DFT results

α-cristobalite SiO$_{2}$(101) surface with 4.9 single silanol groups/nm², reaction B-O-H* + Sn(NMe2)4 → B-O-Sn(NMe2)3* + HNMe2 (next cycle's ligand exchange; following O-H* + BCl3 → O-BCl2* + HCl and then O-BCl2* + H2O → O-BCl(OH)* + HCl and then O-BCl(OH)* + H2O → O-B(OH)2* + HCl; the grafted B is bonded to one O of the surface), 1.63 nm² surface cell by r²SCAN+rVV10 -> highest occupied level of the slab (before the step, relative to vacuum) -8.05 eV, lowest unoccupied level of the slab (before the step, relative to vacuum) -1.42 eV, change in the cell's outward dipole (at the transition state, from the surface before the step) 0.87 e Å